Computed values

## second transition state in the aqueous cleavage of the Si-O bond of Si(CH3)(OH)2-OSiH3 (a cluster model of a low-k organosilicate) by NH2O⁻, 3 further explicit waters, etchant at 1 mol/L, associative path; at this point: Si-O breaks
ωB97M-V/SMD//B3LYP-D4 results
Si-O Wiberg bond order (bond to the leaving group): 0.20
intrinsic atomic orbital charge on the central Si: 1.78 e
intrinsic atomic orbital charge on the leaving O: -1.06 e

## first transition state in the aqueous cleavage of the Si-O bond of Si(OSiH3)2(OH)-OSiH3 (a cluster model of SiO2) by HF with HCl, 3 further explicit waters, etchant at 1 mol/L, its parts already together, associative path; at this point: Si-F forms and 3 H transfers
ωB97M-V/SMD//B3LYP-D4 results
Si-O Wiberg bond order (bond to the leaving group): 0.73
intrinsic atomic orbital charge on the central Si: 1.91 e
intrinsic atomic orbital charge on the leaving O: -1.01 e
Si-F Wiberg bond order (forming bond): 0.21

## first intermediate in the aqueous cleavage of the Si-O bond of Si(OH)2-O in the ring Si(OH)2O(SiH2O)4 (a cluster model of SiO2) by water, 3 further explicit waters, in pure water, associative path; at this point: adduct
ωB97M-V/SMD//B3LYP-D4 results
Si-O Wiberg bond order (bond to the leaving group): 0.58
intrinsic atomic orbital charge on the central Si: 1.88 e
intrinsic atomic orbital charge on the leaving O: -1.03 e

## Si(OH)3-OSi(OH)F2 (SiO2 cluster model) + HF + H3O⁺ at TS1 of aqueous Si-O bond cleavage, 3 further explicit waters, etchant at 1 mol/L, its parts already together, associative path; at this point: Si-F forms and 2 H transfers
ωB97M-V/SMD//B3LYP-D4 results
Si-O Wiberg bond order (bond to the leaving group): 0.67
intrinsic atomic orbital charge on the central Si: 1.94 e
intrinsic atomic orbital charge on the leaving O: -1.02 e
Si-F Wiberg bond order (forming bond): 0.21

## the second transition state in the aqueous cleavage of the Si-O bond of Si(OH)2F-OSiH3 (a cluster model of SiO2) by water (helped by H2SO4), 3 further explicit waters, etchant at 1 mol/L, its parts already together, associative path; at this point: H transfer
ωB97M-V/SMD//B3LYP-D4 results
Si-O Wiberg bond order (bond to the leaving group): 0.52
intrinsic atomic orbital charge on the central Si: 1.93 e
intrinsic atomic orbital charge on the leaving O: -1.00 e

## the transition state in the aqueous cleavage of the Si-O bond of Si(CH3)3-OSi(CH3)3 by acid hydrolysis with H3O⁺, 3 further explicit waters, etchant at 1 mol/L, direct path with no adduct; at this point: Si-O forms and Si-O breaks
ωB97M-V/SMD//B3LYP-D4 results
remark: a structure keeps a stray imaginary mode
Si-O Wiberg bond order (bond to the leaving group): 0.46
intrinsic atomic orbital charge on the central Si: 1.51 e
intrinsic atomic orbital charge on the leaving O: -0.81 e
Si-O Wiberg bond order (forming bond): 0.16

## the second transition state in the aqueous cleavage of the Si-O bond of SiF3-OSiH3 (a cluster model of SiO2) by H2SO4, 3 further explicit waters, etchant at 1 mol/L, its parts already together, associative path; at this point: H transfer
ωB97M-V/SMD//B3LYP-D4 results
Si-O Wiberg bond order (bond to the leaving group): 0.47
intrinsic atomic orbital charge on the central Si: 2.03 e
intrinsic atomic orbital charge on the leaving O: -0.89 e

## first transition state in the aqueous cleavage of the Si-O bond of SiF-O at a corner of the cage Si4O6, whose other corners bear H (a cluster model of SiO2) by HF with H3O⁺, 3 further explicit waters, etchant at 1 mol/L, its parts already together, associative path; at this point: Si-F forms and H transfer
ωB97M-V/SMD//B3LYP-D4 results
Si-O Wiberg bond order (bond to the leaving group): 0.70
intrinsic atomic orbital charge on the central Si: 1.97 e
intrinsic atomic orbital charge on the leaving O: -1.01 e
Si-F Wiberg bond order (forming bond): 0.16

## third intermediate in the aqueous cleavage of the Si-O bond of Si(OSiH3)3-OH (a cluster model of SiO2) by HF with HCl, 3 further explicit waters, etchant at 1 mol/L, its parts already together, associative path; at this point: adduct
ωB97M-V/SMD//B3LYP-D4 results
Si-O Wiberg bond order (bond to the leaving group): 0.59
intrinsic atomic orbital charge on the central Si: 1.94 e
intrinsic atomic orbital charge on the leaving O: -0.73 e
Si-F Wiberg bond order (new bond): 0.52

## intermediate species in Si–O bond rupture through attack of OH⁻ on Si(OH)2F-OSiH3 (a molecular model of SiO2) in aqueous medium, 3 further explicit waters, etchant at 1 mol/L, associative path; at this point: adduct
ωB97M-V/SMD//B3LYP-D4 results
Si-O Wiberg bond order (bond to the leaving group): 0.53
intrinsic atomic orbital charge on the central Si: 1.90 e
intrinsic atomic orbital charge on the leaving O: -1.02 e

## first transition state in the aqueous cleavage of the Si-O bond of Si(OH)2F-OSi(OH)3 (a cluster model of SiO2) by water (helped by NH4⁺), 3 further explicit waters, etchant at 1 mol/L, associative path; at this point: Si-O forms
ωB97M-V/SMD//B3LYP-D4 results
Si-O Wiberg bond order (bond to the leaving group): 0.70
intrinsic atomic orbital charge on the central Si: 1.97 e
intrinsic atomic orbital charge on the leaving O: -1.02 e
Si-O Wiberg bond order (forming bond): 0.22

## second transition state for cleavage of the Si–O bond in the SiO2 cluster model Si(OSiH3)2Cl-OSiH3 by HF2⁻ in water, 3 further explicit waters, etchant at 1 mol/L, associative path; at this point: H transfer
ωB97M-V/SMD//B3LYP-D4 results
Si-O Wiberg bond order (bond to the leaving group): 0.46
intrinsic atomic orbital charge on the central Si: 1.81 e
intrinsic atomic orbital charge on the leaving O: -0.90 e

## intermediate in the aqueous cleavage of the Si-O bond of SiH2(SiH3)-OH (a cluster model of silicon) by HF2⁻, 3 further explicit waters, etchant at 1 mol/L, associative path; at this point: adduct
ωB97M-V/SMD//B3LYP-D4 results
Si-O Wiberg bond order (bond to the leaving group): 0.48
intrinsic atomic orbital charge on the central Si: 0.90 e
intrinsic atomic orbital charge on the leaving O: -0.84 e
Si-F Wiberg bond order (new bond): 0.36

## second intermediate in the aqueous cleavage of the Si-O bond of Si(OH)F2-OSiH3 (a cluster model of SiO2) by F⁻, 3 further explicit waters, etchant at 1 mol/L, associative path; at this point: adduct
ωB97M-V/SMD//B3LYP-D4 results
Si-O Wiberg bond order (bond to the leaving group): 0.58
intrinsic atomic orbital charge on the central Si: 1.94 e
intrinsic atomic orbital charge on the leaving O: -1.04 e

## third transition state in the aqueous cleavage of the Si-O bond of Si(OH)3-OH by HF with H3PO4, 3 further explicit waters, etchant at 1 mol/L, its parts already together, associative path; at this point: Si-O breaks
ωB97M-V/SMD//B3LYP-D4 results
Si-O Wiberg bond order (bond to the leaving group): 0.22
intrinsic atomic orbital charge on the central Si: 1.96 e
intrinsic atomic orbital charge on the leaving O: -0.75 e

## second transition state in the aqueous cleavage of the Si-O bond of Si(OH)2-O in the ring Si(OH)2O(Si(OH)2O) (a cluster model of strained SiO2) by OH⁻, 3 further explicit waters, etchant at 1 mol/L, associative path; at this point: Si-O breaks
ωB97M-V/SMD//B3LYP-D4 results
Si-O Wiberg bond order (bond to the leaving group): 0.28
intrinsic atomic orbital charge on the central Si: 1.89 e
intrinsic atomic orbital charge on the leaving O: -1.07 e

## second transition state in the aqueous cleavage of the Si-O bond of Si(OSiH3)3-OH (a cluster model of SiO2) by NH2OH (by its O), 3 further explicit waters, etchant at 1 mol/L, associative path; at this point: H transfer
ωB97M-V/SMD//B3LYP-D4 results
Si-O Wiberg bond order (bond to the leaving group): 0.50
intrinsic atomic orbital charge on the central Si: 1.85 e
intrinsic atomic orbital charge on the leaving O: -0.81 e

## second transition state in the aqueous cleavage of the Si-O bond of Si(CH3)3-OSi(OH)3 (a cluster model of a silylated oxide or low-k film) by HO2⁻ (keeping its O-O bond), 3 further explicit waters, etchant at 1 mol/L, associative path; at this point: Si-O breaks
ωB97M-V/SMD//B3LYP-D4 results
Si-O Wiberg bond order (bond to the leaving group): 0.20
intrinsic atomic orbital charge on the central Si: 1.52 e
intrinsic atomic orbital charge on the leaving O: -1.03 e

## first transition state in the aqueous cleavage of the Si-O bond of Si(OH)3-OH by HF, no further explicit waters, etchant at 1 mol/L, associative path; at this point: Si-F forms and H transfer
ωB97M-V/SMD//B3LYP-D4 results
Si-O Wiberg bond order (bond to the leaving group): 0.50
intrinsic atomic orbital charge on the central Si: 1.96 e
intrinsic atomic orbital charge on the leaving O: -0.70 e
Si-F Wiberg bond order (forming bond): 0.20

## the second transition state in the aqueous cleavage of the Si-O bond of Si(OSiH3)F2-OSiH3 (a cluster model of SiO2) by HF2⁻ with NH4⁺, 3 further explicit waters, etchant at 1 mol/L, its parts already together, associative path; at this point: Si-F forms and 3 H transfers
ωB97M-V/SMD//B3LYP-D4 results
Si-O Wiberg bond order (bond to the leaving group): 0.58
intrinsic atomic orbital charge on the central Si: 1.95 e
intrinsic atomic orbital charge on the leaving O: -1.00 e
Si-F Wiberg bond order (forming bond): 0.15

## intermediate in the aqueous cleavage of the Si-O bond of SiH(SiH3)2-OH (a cluster model of silicon) by HF2⁻, 3 further explicit waters, etchant at 1 mol/L, associative path; at this point: adduct
ωB97M-V/SMD//B3LYP-D4 results
Si-O Wiberg bond order (bond to the leaving group): 0.44
intrinsic atomic orbital charge on the central Si: 0.76 e
intrinsic atomic orbital charge on the leaving O: -0.81 e
Si-F Wiberg bond order (new bond): 0.39

## first intermediate on the reaction profile for Si-O bond breaking in water with HF as the etchant (SiO2 represented by the Si(OSiH3)3-OSiH3 cluster), 3 further explicit waters, etchant at 1 mol/L, associative path; at this point: adduct
ωB97M-V/SMD//B3LYP-D4 results
Si-O Wiberg bond order (bond to the leaving group): 0.53
intrinsic atomic orbital charge on the central Si: 1.89 e
intrinsic atomic orbital charge on the leaving O: -0.97 e
Si-F Wiberg bond order (new bond): 0.44

## transition state in the aqueous cleavage of the Si-O bond of Si(CH3)3-OSi(OH)3 (a cluster model of a silylated oxide or low-k film) by HF with HCl, 3 further explicit waters, etchant at 1 mol/L, its parts already together, direct path with no adduct; at this point: Si-F forms, Si-O breaks and 2 H transfers
ωB97M-V/SMD//B3LYP-D4 results
Si-O Wiberg bond order (bond to the leaving group): 0.38
intrinsic atomic orbital charge on the central Si: 1.52 e
intrinsic atomic orbital charge on the leaving O: -0.86 e
Si-F Wiberg bond order (forming bond): 0.23

## the first transition state in the aqueous cleavage of the Si-O bond of Si(OH)-O at a corner of the cube Si8O12, whose other corners bear H (a cluster model of SiO2) by F⁻, 3 further explicit waters, etchant at 1 mol/L, associative path; at this point: Si-F forms
ωB97M-V/SMD//B3LYP-D4 results
Si-O Wiberg bond order (bond to the leaving group): 0.63
intrinsic atomic orbital charge on the central Si: 1.93 e
intrinsic atomic orbital charge on the leaving O: -1.01 e
Si-F Wiberg bond order (forming bond): 0.10

## second transition state in the aqueous cleavage of the Si-O bond of Si(NHSiH3)2(OH)-OSiH3 (a cluster model of silicon oxynitride) by water (helped by H3PO4), 3 further explicit waters, etchant at 1 mol/L, associative path; at this point: H transfer
ωB97M-V/SMD//B3LYP-D4 results
Si-O Wiberg bond order (bond to the leaving group): 0.67
intrinsic atomic orbital charge on the central Si: 1.80 e
intrinsic atomic orbital charge on the leaving O: -1.01 e

## second transition state in the aqueous cleavage of the Si-O bond of SiF3-OSiH3 (a cluster model of SiO2) by HF with H3PO4, 3 further explicit waters, etchant at 1 mol/L, its parts already together, associative path; at this point: Si-O forms
ωB97M-V/SMD//B3LYP-D4 results
Si-O Wiberg bond order (bond to the leaving group): 0.61
intrinsic atomic orbital charge on the central Si: 2.03 e
intrinsic atomic orbital charge on the leaving O: -0.98 e
Si-O Wiberg bond order (forming bond): 0.07

## first transition state in the aqueous cleavage of the Si-O bond of Si(OH)-O at a corner of the cage Si4O6, whose other corners bear H (a cluster model of SiO2) by water, 3 further explicit waters, in pure water, associative path; at this point: Si-O forms
ωB97M-V/SMD//B3LYP-D4 results
Si-O Wiberg bond order (bond to the leaving group): 0.66
intrinsic atomic orbital charge on the central Si: 1.89 e
intrinsic atomic orbital charge on the leaving O: -1.01 e
Si-O Wiberg bond order (forming bond): 0.21

## third transition state in the aqueous cleavage of the Si-O bond of SiF3-OAs(OH)2 (a cluster model of arsenic-doped oxide) by HF2⁻, 3 further explicit waters, etchant at 1 mol/L, associative path; at this point: Si-O breaks
ωB97M-V/SMD//B3LYP-D4 results
Si-O Wiberg bond order (bond to the leaving group): 0.64
intrinsic atomic orbital charge on the central Si: 2.01 e
intrinsic atomic orbital charge on the leaving O: -0.93 e

## second intermediate in the aqueous cleavage of the Si-O bond of SiF3-OB(OH)2 (a cluster model of borosilicate glass) by HF2⁻, 3 further explicit waters, etchant at 1 mol/L, associative path; at this point: adduct
ωB97M-V/SMD//B3LYP-D4 results
Si-O Wiberg bond order (bond to the leaving group): 0.55
intrinsic atomic orbital charge on the central Si: 1.99 e
intrinsic atomic orbital charge on the leaving O: -0.87 e

## first transition state in the aqueous cleavage of the Si-O bond of Si(OH)3-OSiH3 (a cluster model of SiO2) by NH2OH (by its O), 3 further explicit waters, etchant at 1 mol/L, associative path; at this point: Si-O forms
ωB97M-V/SMD//B3LYP-D4 results
Si-O Wiberg bond order (bond to the leaving group): 0.65
intrinsic atomic orbital charge on the central Si: 1.89 e
intrinsic atomic orbital charge on the leaving O: -1.03 e
Si-O Wiberg bond order (forming bond): 0.19

## second transition state in the aqueous cleavage of the Si-O bond of Si(OH)2F-OH by F⁻, 3 further explicit waters, etchant at 1 mol/L, associative path; at this point: Si-O breaks and H transfer
ωB97M-V/SMD//B3LYP-D4 results
Si-O Wiberg bond order (bond to the leaving group): 0.23
intrinsic atomic orbital charge on the central Si: 1.99 e
intrinsic atomic orbital charge on the leaving O: -0.77 e

## second activated complex formed as NH3 splits the silicon–oxygen bond of Si(OH)F2-OSiH3 (a cluster mimicking SiO2) in aqueous solution, 3 further explicit waters, etchant at 1 mol/L, associative path; at this point: Si-O forms
ωB97M-V/SMD//B3LYP-D4 results
Si-O Wiberg bond order (bond to the leaving group): 0.65
intrinsic atomic orbital charge on the central Si: 1.94 e
intrinsic atomic orbital charge on the leaving O: -0.99 e
Si-O Wiberg bond order (forming bond): 0.08